Computed values

Calculations on a surface Cu atom (bonded to 9 Cu, and to C of the adsorbate; 0.1 Å above the adsorbate-free surface's top heavy atom) beside intact adsorbed hexafluoroacetylacetone (enol) on clean Cu(111) surface (surface concentration Γ = 1.14 nm⁻²) with r2SCAN ΔSCF on r2SCAN+rVV10 geometries (remark: its lab check passed, but had no case like this) yield a Cu 2p3/2 core-electron binding energy (CEBE) from E_F on a scale anchored to one measured line of 932.82 eV, a copper 2p3/2 core-electron binding energy shift (ΔCEBE) from the same level in the substrate of 0.02 eV, a ΔBE_initial(Cu 2p3/2) vs. substrate peak of 0.22 eV and a final-state contribution to the Cu 2p3/2 core-level shift relative to the substrate peak of -0.20 eV.